First-principles data

rs-MgO (16-f.u. supercell, 1 Mg replaced with Be) ((001) film clamped to the lattice of NbN, space group Cm, pseudocubic axes a ≤ b) was studied in PBEsol on r2SCAN+rVV10 geometries (remark: not checked against measurements), where its mean Born effective charge of O along a equals -2.00 e, its mean Born effective charge of O along b equals -2.00 e and its mean Born effective charge of O along c equals -1.95 e. Within rev-vdW-DF2 on r2SCAN+rVV10 geometries, one CH4 molecule in organosilicate glass (SiCOH) with CH3/Si = 2/3 (Si$_{27}$C$_{18}$O$_{45}$H$_{54}$ model) (most stable location in one simulation box, center-to-nearest-atom distance in undisturbed glass: 2.85 Å, shortest H···H contact: 2.64 Å) (remark: not checked against measurements; the glass is a bond-switching model) is found to have a solution energy (from the free gas, negative if bound) of -0.24 eV. interstitial hydrogen in amorphous InGaZnO$_4$ quenched at 3 K/ps (sample #1, 168 atoms) was studied in HSE06 (remark: a learned potential made the glass; not checked against measurements; the RPA puts such levels lower in energy), where its transition level below conduction band (+1/-1, between each charge's most stable site, counting only the hydride at -1) equals -0.95 eV and its transition level below conduction band (+1/-1, between each charge's most stable site) equals -0.66 eV. Within harmonic transition-state theory on optB88-vdW//rev-vdW-DF2, the reaction CHCHC* → CHC* + CH* on Si-terminated PtSi(011) (axes b < a < c) (remark: the same calculation in rev-vdW-DF2 missed its lab check on barriers) is found to have a log10 of the forward rate constant in s⁻¹ (200 °C) of -6.5, a log10 of the forward rate constant in s⁻¹ (300 °C) of -2.8 and a log10 of the forward rate constant in s⁻¹ (400 °C) of -0.2. the gas-phase dissociative electron attachment e⁻ + GeCl3(O2CH) → GeCl3 + O2CH⁻ was studied in r2SCAN-D4//ωB97X-D3(BJ) (remark: not checked against measurements), where its thermochemical threshold energy at 0 K equals 0.20 eV. Within r2SCAN+rVV10, a vacuum-separated Hf$_{0.5}$Zr$_{0.5}$O$_2$ (001) slab containing 6 cation planes and constructed from the tetragonal structure (space group P42/nmc) (3.6 × 3.6 × 5.2 Å cell setting, Hf/Zr ordered in alternate layers, 1 O removed per 26 Å² of each surface and 2 F added per atom removed) (remark: not checked against measurements; the film left that phase as it relaxed, and what it became depends on the search) is found to have a mean bond length of F bound to 2 cations (at the surface) of 2.11 Å, a mean Bader charge of F bound to 2 cations (at the surface) of -0.75 e, a mean bond length of O bound to 2 cations (at the surface) of 1.94 Å, a mean Bader charge of O bound to 2 cations (at the surface) of -1.17 e, a mean bond length of O bound to 3 cations (at the surface) of 2.09 Å and a mean Bader charge of O bound to 3 cations (at the surface) of -1.32 e. Within r2SCAN on r2SCAN+rVV10 geometries, a C atom (bonded to H, N and C; one of 2 alike) of intact adsorbed pyridine on a-Al$_2$O$_3$ with OH coverage of 7.2 nm⁻² (adsorbed at a surface density of 0.90 × 10¹⁴ per cm²) (remark: one small patch, and a learned potential made the glass; the surface is metastable, as it has a lower form; less sure, as electrons probably drifted into a level that the hole pulls down) is found to have a Bader charge of C (with the core hole, counting its charge) of -0.69 e and an adsorbate's gain of Bader electrons with the core hole (which overstates the charge transfer) of 0.12. NH$_2$ adsorbed on hydroxylated wurtzite ZnO(0001) with 5.6 bridging OH per nm² (molecular adsorbate, areal density 0.92 nm⁻²) was studied in r2SCAN+rVV10 (remark: not checked against measurements; the gap nearly closes, so it's sensitive to the cell and method; the slab has an unscreened polarization field), where its adsorption energy (negative if bound) equals -0.93 eV. the reaction HCN* → CN* + H* on Si-terminated C54-TiSi2(111) was studied in harmonic transition-state theory on RPBE//rev-vdW-DF2 (remark: the surface itself rearranges), where its log10 of the backward rate constant in s⁻¹ (300 °C, per site at unit coverages) equals 6.0. Substitutional Al on the Si site neighboring substitutional Al on the Si site (AlSi–AlSi) in alpha-quartz SiO$_2$ [P3$_2$21] (charge -1, spin 1/2, about C1 symmetry, nucleus: Si with 4 O at 1.58 to 1.62 Å, 3.47 Å from the atom with the most spin) was studied in PBEsol on HSE06 geometries (remark: the isotropic part lacks core polarization), where its isotropic ²⁹Si hyperfine coupling a equals 1.64 MHz and its axial ²⁹Si hyperfine coupling b (A∥ = a + 2b) equals -0.30 MHz. Cleavage through a sheet of Cu on Ru sites in the (0001) plane of Ru [P63/mmc] (3.95 Cu per nm² or 1 per 4 primitive cells of the plane, neutral cell, cut between atomic planes 2.13 Å apart) was studied in RPBE on rescaled r2SCAN geometries (remark: the same calculation in r2SCAN missed its lab check), where its change in the relaxed work of separation per Cu atom (its segregation energy from the crystal to the new surface, negative if it embrittles) equals -0.99 eV and its relative change in the relaxed work of separation (from the pure crystal's) equals -12.5 %. Within r2SCAN-D4//PBE0-D3(BJ), the gas-phase reaction WO2F2 + H2 → WO2HF + HF (remark: not checked against measurements) is found to have a reaction enthalpy at 298 K of 132.1 kJ/mol. a 3-atom Au cluster on monolayer WS2 (lowest form found, unreacted with the surface) was studied in rev-vdW-DF2 (remark: the same calculation in r2SCAN+rVV10 missed its lab check), where its binding energy per atom against isolated adatoms (positive if bound) equals 1.00 eV, its energy to detach one atom as an isolated adatom equals 1.00 eV, its energy per atom relative to the bulk metal equals 1.55 eV and its binding energy per atom against free atoms (positive if bound) equals 1.82 eV. (CH3)3SiN(CH3)2 adsorbed on bare Mo(110) (molecular adsorbate, areal density 0.89 nm⁻²) was studied in rev-vdW-DF2 (remark: the same calculation in r2SCAN+rVV10 missed its lab check; at best metastable, as a reacted form is lower in r2SCAN+rVV10), where its adsorption energy (negative if bound) equals -1.11 eV. Within PBEsol, a single Rh adatom at an Ta-substituted B-type step of Rh(111), with every second edge atom replaced by Ta (remark: the added element's arrangement is assumed) is found to have an energy at the step's foot relative to the terrace of -1.300 eV. Within rev-vdW-DF2//r2SCAN+rVV10, H2 adsorbed on TiN(111), with a full layer of O in the places of the next N, and H on one O in three, carrying the product of O-H* + RuCp2 → O-Ru(C5H5)* + CpH (0.93 nm² cell) (remark: not checked against measurements) is found to have a molecular adsorption energy (negative if bound) of -0.11 eV.